DFT results

When gaseous SiCl3(OPh) (name: trichloro(phenoxy)silane) is calculated with ωB97X-D3(BJ), the largest Cl–Si–O bond angle is 111 °. When gaseous SiCl3(OSiMe3)⁻ (doublet, anion of: trichloro(trimethylsiloxy)silane) is calculated with ωB97X-D3(BJ), the largest Cl-Si-O angle (at the central atom) is 105 degrees.